With r2SCAN, we obtain for Ag₂HgO₂ in P4₃2₁2 an elastic constant C11 of 61.7 GPa, an elastic constant C12 of 37.7 GPa, an elastic constant C13 of 54.1 GPa, an elastic constant C33 of 105 GPa, an elastic constant C44 of 18.4 GPa and an elastic constant C66 of 9.5 GPa.

Calculations on C₁₈H₁₅Cl₆NO₅ in P1 with r2SCAN+rVV10 yield an elastic constant C24 of 0.5 GPa, an elastic constant C25 of 0.6 GPa, an elastic constant C26 of -1.6 GPa, an elastic constant C34 of -2.7 GPa, an elastic constant C35 of -4.6 GPa and an elastic constant C36 of 2.3 GPa.